Calculated properties

DFT-r2SCAN run on CaCu₂As₂ (I4/mmm) finished: solar absorptance α_s (flat surface) = 52 %, Q_LSP (−ε′/ε″) at 800 nm = 0.34, reflectivity at 800 nm = 49 %, luminous transmittance in daylight (10 nm film) = 47 %, reflectivity difference ΔR between polarisations at λ = 800 nm = 41 points, ratio of the second-largest to the largest principal plasma energy = 1
DFT-r2SCAN run on Ta₂CuZn₃ (R-3m) finished: calculated density = 12.05 g/cm3, cohesive energy = 4.15 eV/atom, density of states at the Fermi energy = 0.473 per eV per atom
phonons at Γ and the response to a field (r2SCAN) run on rhombohedral beta-copper(I) thiocyanate, temperature: 300, bands: hse06, carriers: holes, doping: 19 finished: static permittivity entered in the AMSET transport calculation = 5.3, effective PO phonon energy ħω_PO = 17 meV
linear response in r2SCAN run on CaPt₃As (I4mm) finished: electron-phonon coupling constant = 0.49